Simulation summary

## CdI2-type magnesium iodide (P-3m1, #164), strained +3.38% in shear between [1-100] and [11-20]
GW (G0W0@LDA) results
theoretical E_g (direct): 5.208 eV